Simulation summary

- MgRh2In2 (space group Imma): r²SCAN rhodium 4d density of states at the Fermi energy per eV per rhodium atom 0.31, indium 5s density of states at the Fermi energy per eV per indium atom 0.037, indium 5p density of states at the Fermi energy per eV per indium atom 0.26
- Fe3PdP4 (space group Pm): r²SCAN iron 3d density of states at the Fermi energy per eV per iron atom 0.28, palladium 4d density of states at the Fermi energy per eV per palladium atom 0.070, phosphorus 3p density of states at the Fermi energy per eV per phosphorus atom 0.083
- Cu3Cr4Te8 (space group Imm2): r²SCAN copper 3d density of states at the Fermi energy per eV per copper atom 0.14, chromium 3d density of states at the Fermi energy per eV per chromium atom 0.10, tellurium 5s density of states at the Fermi energy per eV per tellurium atom 0.003, tellurium 5p density of states at the Fermi energy per eV per tellurium atom 0.29
- Nb3Ni6Al2 (space group Im-3m): r²SCAN niobium 4d density of states at the Fermi energy per eV per niobium atom 1.21, nickel 3d density of states at the Fermi energy per eV per nickel atom 0.69, aluminum 3p density of states at the Fermi energy per eV per aluminum atom 0.31
- YFeGa (space group C2/m): r²SCAN yttrium 4d density of states at the Fermi energy per eV per yttrium atom 0.60, iron 3d density of states at the Fermi energy per eV per iron atom 0.62, gallium 4s density of states at the Fermi energy per eV per gallium atom 0.023, gallium 4p density of states at the Fermi energy per eV per gallium atom 0.34
- K2Cd3SnP4 (space group Cm): r2SCAN+rVV10 cadmium 4d density of states at the Fermi energy per eV per cadmium atom 0.004, tin 5s density of states at the Fermi energy per eV per tin atom 0.015, tin 5p density of states at the Fermi energy per eV per tin atom 0.010, phosphorus 3p density of states at the Fermi energy per eV per phosphorus atom 0.060
- Y8Si3Te3Se (space group R-3m): r2SCAN+rVV10 yttrium 4d density of states at the Fermi energy per eV per yttrium atom 0.59, silicon 3p density of states at the Fermi energy per eV per silicon atom 0.10, tellurium 5s density of states at the Fermi energy per eV per tellurium atom 0.002, tellurium 5p density of states at the Fermi energy per eV per tellurium atom 0.059, selenium 4p density of states at the Fermi energy per eV per selenium atom 0.017
- ZrNiPt2 (space group P4/mmm): r²SCAN zirconium 4d density of states at the Fermi energy per eV per zirconium atom 0.17, nickel 3d density of states at the Fermi energy per eV per nickel atom 0.23, platinum 5d density of states at the Fermi energy per eV per platinum atom 0.041
- Ba3Pt4Zn4 (space group I-43m): r²SCAN barium 5d density of states at the Fermi energy per eV per barium atom 0.36, platinum 5d density of states at the Fermi energy per eV per platinum atom 0.12, zinc 3d density of states at the Fermi energy per eV per zinc atom 0.007
- Sc5MgZn6 (space group Immm): r²SCAN scandium 3d density of states at the Fermi energy per eV per scandium atom 1.02, zinc 3d density of states at the Fermi energy per eV per zinc atom 0.015
- HfPdIn (space group P-62c): r²SCAN hafnium 5d density of states at the Fermi energy per eV per hafnium atom 0.66, palladium 4d density of states at the Fermi energy per eV per palladium atom 0.13, indium 5s density of states at the Fermi energy per eV per indium atom 0.019, indium 5p density of states at the Fermi energy per eV per indium atom 0.16
- Ca2As2Te (space group I4/mmm): r2SCAN+rVV10 calcium 3d density of states at the Fermi energy per eV per calcium atom 0.20, arsenic 4s density of states at the Fermi energy per eV per arsenic atom 0.033, arsenic 4p density of states at the Fermi energy per eV per arsenic atom 0.43, tellurium 5s density of states at the Fermi energy per eV per tellurium atom 0.00, tellurium 5p density of states at the Fermi energy per eV per tellurium atom 0.016
- Zr3NiGe3 (space group C2/m): r²SCAN zirconium 4d density of states at the Fermi energy per eV per zirconium atom 0.76, nickel 3d density of states at the Fermi energy per eV per nickel atom 0.51, germanium 4s density of states at the Fermi energy per eV per germanium atom 0.008, germanium 4p density of states at the Fermi energy per eV per germanium atom 0.097
- HfZrTiNi3PdAs4 (space group Pm): r²SCAN hafnium 5d density of states at the Fermi energy per eV per hafnium atom 0.19, zirconium 4d density of states at the Fermi energy per eV per zirconium atom 0.21, titanium 3d density of states at the Fermi energy per eV per titanium atom 0.34, nickel 3d density of states at the Fermi energy per eV per nickel atom 0.14, palladium 4d density of states at the Fermi energy per eV per palladium atom 0.075, arsenic 4s density of states at the Fermi energy per eV per arsenic atom 0.004
- Y2Au2Ga3 (space group C2/m): r²SCAN yttrium 4d density of states at the Fermi energy per eV per yttrium atom 0.47, gold 5d density of states at the Fermi energy per eV per gold atom 0.077, gallium 4s density of states at the Fermi energy per eV per gallium atom 0.028, gallium 4p density of states at the Fermi energy per eV per gallium atom 0.24
- AcRhPO (space group P4/nmm): r²SCAN actinium 6d density of states at the Fermi energy per eV per actinium atom 0.12, actinium 5f density of states at the Fermi energy per eV per actinium atom 0.046, rhodium 4d density of states at the Fermi energy per eV per rhodium atom 0.55, phosphorus 3p density of states at the Fermi energy per eV per phosphorus atom 0.34, oxygen 2p density of states at the Fermi energy per eV per oxygen atom 0.025